Compound & Space group & Theory & Formation energy [eV per atom] \\
\hline
Cl$_4$FrK$_2$Rb & P2/m, monoclinic & HSE & -2.02 \\
AgAuS$_4$SnSr & C2, monoclinic & PET-OMat-S+D3(BJ) (machine-learned potential) & -0.80 \\
Cd$_7$MgSi$_4$ & P$\bar{4}$3m, cubic & r²SCAN & 0.16 \\
CLu$_3$S$_3$Sc & Amm2, orthorhombic & r²SCAN & -1.87 \\